Computed values

Within r2SCAN, the (10-10) facet of LaAg3Sb2 (space group P-3m1) (12.0 Å thick) is found to have an average distance from each atom to its closest neighbor of 2.834 angstrom, a vertical distance between the film's topmost and bottommost nuclei of 10.97 angstrom and a smallest interatomic separation of 2.651 angstrom.